First-principles data

Q: What does PET-MAD-S 1.6+D3(BJ) (machine-learned potential) give for Cd4SSe2Te (I-42m, No. 121)?
A: The incompressibility is 50 GPa.

Q: What does PET-OMat-S (machine-learned potential) give for intermetallic Mo8NbW (P-1, No. 2)?
A: The incompressibility is 245 GPa.

Q: What does DFT (PBEsol) give for K4ICl7 (P1, No. 1)?
A: The incompressibility is 11 GPa.

Q: What does DFT (PBEsol) give for SnGa4Sb2S (I-42m, No. 121)?
A: The incompressibility is 51 GPa.